Calculated properties

When a H_i center in monoclinic intermetallic FeCo4Ga in No. 12 is calculated with r2SCAN, the binding energy Eb of one inserted H atom is -0.53 eV and the excess volume of the cell with one added H atom over the pristine cell is 2.9 Å³.
When a H_i center in tetragonal intermetallic YTiNi in No. 129 is calculated with r2SCAN, the binding energy Eb of one inserted H atom is 0.80 eV, the excess volume of the cell with one added H atom over the pristine cell is 1.5 Å³ and the ΔM_tot of the cell on adding one H atom is 0.00 μ_B.
When a H_i center in monoclinic hafnium zirconium nitride Hf3ZrN2 in No. 12 is calculated with r2SCAN, the binding energy Eb of one inserted H atom is 1.15 eV, the excess volume of the cell with one added H atom over the pristine cell is 1.0 Å³ and the ΔM_tot of the cell on adding one H atom is 0.00 μ_B.
We ran r2SCAN on interstitial H in Pd3Al2 in I4/mmm and found that its binding energy Eb of one inserted H atom is -0.41 eV, its excess volume of the cell with one added H atom over the pristine cell is 3.8 Å³ and its ΔM_tot of the cell on adding one H atom is 0.00 μ_B.
When a H_i center in monoclinic hafnium cobalt phosphide Hf2CoP in No. 11 is calculated with r2SCAN (remark: in a cell of 16 atoms), the binding energy Eb of one inserted H atom is 0.63 eV and the excess volume of the cell with one added H atom over the pristine cell is 1.6 Å³.
We ran r2SCAN on interstitial H in alpha-MgPd3 in I4/mmm and found that its binding energy Eb of one inserted H atom is 0.39 eV, its excess volume of the cell with one added H atom over the pristine cell is 2.7 Å³ and its ΔM_tot of the cell on adding one H atom is 0.00 μ_B.
We ran r2SCAN on a H_i center in cubic intermetallic RuZn6 in No. 225 (remark: in a cell of 14 atoms) and found that its binding energy Eb of one inserted H atom is -0.59 eV and its excess volume of the cell with one added H atom over the pristine cell is 2.9 Å³.
We ran r2SCAN on interstitial H in MgSi23 in Pm-3n and found that its binding energy Eb of one inserted H atom is -0.53 eV, its excess volume of the cell with one added H atom over the pristine cell is 2.8 Å³ and its ΔM_tot of the cell on adding one H atom is 0.00 μ_B.
We ran r2SCAN on a H_i center in γ-Nb5Si3 and found that its binding energy Eb of one inserted H atom is 0.74 eV, its excess volume of the cell with one added H atom over the pristine cell is -0.3 Å³ and its ΔM_tot of the cell on adding one H atom is 0.00 μ_B.
When a H_i center in orthorhombic hafnium titanium carbide HfTi2C3 in No. 71 is calculated with r2SCAN (remark: in a cell of 12 atoms), the binding energy Eb of one inserted H atom is -0.80 eV and the excess volume of the cell with one added H atom over the pristine cell is 2.6 Å³.
When interstitial H in ErPdTl in P-62m is calculated with r2SCAN (remark: 4f moments left out), the binding energy Eb of one inserted H atom is 0.35 eV, the excess volume of the cell with one added H atom over the pristine cell is 3.1 Å³ and the ΔM_tot of the cell on adding one H atom is 0.00 μ_B.
When a H_i center in hexagonal gallium zirconium nitride GaZr4N3 in No. 194 is calculated with r2SCAN, the binding energy Eb of one inserted H atom is -0.05 eV, the excess volume of the cell with one added H atom over the pristine cell is 0.6 Å³ and the ΔM_tot of the cell on adding one H atom is 0.00 μ_B.
When a H_i center in tetragonal Ga2SiTe in No. 122 is calculated with r2SCAN+rVV10 (remark: may include the filling of a band), the binding energy Eb of one inserted H atom is -1.40 eV.
When a H_i center in trigonal Mn2Fe(CN)6 in No. 162 is calculated with r2SCAN, the binding energy Eb of one inserted H atom is -1.30 eV, the excess volume of the cell with one added H atom over the pristine cell is -3.1 Å³ and the ΔM_tot of the cell on adding one H atom is 1 μ_B.
We ran r2SCAN on a H_i center in LaIrSi-type BaPtAs and found that its binding energy Eb of one inserted H atom is -0.21 eV, its excess volume of the cell with one added H atom over the pristine cell is 3.4 Å³ and its ΔM_tot of the cell on adding one H atom is 0.00 μ_B.
We ran r2SCAN on interstitial H in BaNi12B6 in R-3m and found that its binding energy Eb of one inserted H atom is -0.12 eV, its excess volume of the cell with one added H atom over the pristine cell is 2.5 Å³ and its ΔM_tot of the cell on adding one H atom is 0.00 μ_B.
When a H_i center in monoclinic Sc4Pt2GeAs in No. 6 is calculated with r2SCAN, the binding energy Eb of one inserted H atom is 0.17 eV, the excess volume of the cell with one added H atom over the pristine cell is -2.4 Å³ and the ΔM_tot of the cell on adding one H atom is 0.00 μ_B.
When a H_i center in cubic mercury cadmium telluride Hg3CdTe4 in No. 215 is calculated with r2SCAN+rVV10, the binding energy Eb of one inserted H atom is -1.35 eV, the excess volume of the cell with one added H atom over the pristine cell is 25.5 Å³ and the ΔM_tot of the cell on adding one H atom is 0.00 μ_B.
We ran r2SCAN on interstitial H in NdPdP in P63/mmc (remark: in a cell of 18 atoms) and found that its binding energy Eb of one inserted H atom is -0.09 eV and its excess volume of the cell with one added H atom over the pristine cell is 4.0 Å³.
We ran r2SCAN on interstitial H in CaCu2Zn3 in P6/mmm and found that its binding energy Eb of one inserted H atom is -0.05 eV, its excess volume of the cell with one added H atom over the pristine cell is 1.7 Å³ and its ΔM_tot of the cell on adding one H atom is 0.00 μ_B.
When a H_i center in monoclinic palladium boride Pd5B in No. 14 is calculated with r2SCAN, the binding energy Eb of one inserted H atom is 0.13 eV, the excess volume of the cell with one added H atom over the pristine cell is 3.8 Å³ and the ΔM_tot of the cell on adding one H atom is 0.00 μ_B.
When a H_i center in trigonal mercury antimonide HgSb2 in No. 164 is calculated with r2SCAN+rVV10, the binding energy Eb of one inserted H atom is -0.78 eV, the excess volume of the cell with one added H atom over the pristine cell is 10.3 Å³ and the ΔM_tot of the cell on adding one H atom is 0.00 μ_B.
When a H_i center in rhombohedral calcium gadolinium oxide CaGdO2 in No. 166 is calculated with r2SCAN, the binding energy Eb of one inserted H atom is 0.11 eV, the excess volume of the cell with one added H atom over the pristine cell is 5.3 Å³ and the ΔM_tot of the cell on adding one H atom is 0.10 μ_B.
We ran r2SCAN on interstitial H in TiAs in P63/mmc and found that its binding energy Eb of one inserted H atom is -0.89 eV, its excess volume of the cell with one added H atom over the pristine cell is 2.2 Å³ and its ΔM_tot of the cell on adding one H atom is 0.00 μ_B.
When a H_i center in orthorhombic strontium magnesium silicide Sr3Mg4Si4 in No. 71 is calculated with r2SCAN, the binding energy Eb of one inserted H atom is 0.03 eV, the excess volume of the cell with one added H atom over the pristine cell is 5.0 Å³ and the ΔM_tot of the cell on adding one H atom is 0.00 μ_B.
We ran r2SCAN on interstitial H in Ba2CuSi in R3m and found that its binding energy Eb of one inserted H atom is 0.67 eV, its excess volume of the cell with one added H atom over the pristine cell is -46.1 Å³ and its ΔM_tot of the cell on adding one H atom is 6.07 μ_B.
When a H_i center in tetragonal yttrium zirconium nitride YZr2N3 in No. 139 is calculated with r2SCAN, the binding energy Eb of one inserted H atom is -1.00 eV, the excess volume of the cell with one added H atom over the pristine cell is 3.2 Å³ and the ΔM_tot of the cell on adding one H atom is 0.00 μ_B.
We ran r2SCAN on a H_i center in tetragonal gallium titanium nitride GaTi8N4 in No. 87 and found that its binding energy Eb of one inserted H atom is 0.36 eV, its excess volume of the cell with one added H atom over the pristine cell is 0.1 Å³ and its ΔM_tot of the cell on adding one H atom is 0.00 μ_B.
We ran r2SCAN on a H_i center in tetragonal terbium lead carbide Tb4Pb2C in No. 139 (remark: in a cell of 14 atoms) and found that its binding energy Eb of one inserted H atom is -0.26 eV and its excess volume of the cell with one added H atom over the pristine cell is 2.5 Å³.
When a H_i center in monoclinic intermetallic Ni5Pt7 in No. 12 is calculated with r2SCAN, the binding energy Eb of one inserted H atom is -0.22 eV, the excess volume of the cell with one added H atom over the pristine cell is 3.1 Å³, the ΔM_tot of the cell on adding one H atom is -0.60 μ_B and the decrease in total magnetic moment on adding one H atom is 0.60 μ_B.
When a H_i center in tetragonal titanium copper phosphide TiCu2P in No. 141 is calculated with r2SCAN (remark: in a cell of 32 atoms), the binding energy Eb of one inserted H atom is -0.49 eV and the excess volume of the cell with one added H atom over the pristine cell is 2.6 Å³.
When a H_i center in hexagonal intermetallic LaGa2 in No. 191 is calculated with r2SCAN, the binding energy Eb of one inserted H atom is 0.41 eV, the excess volume of the cell with one added H atom over the pristine cell is -0.7 Å³ and the ΔM_tot of the cell on adding one H atom is 0.00 μ_B.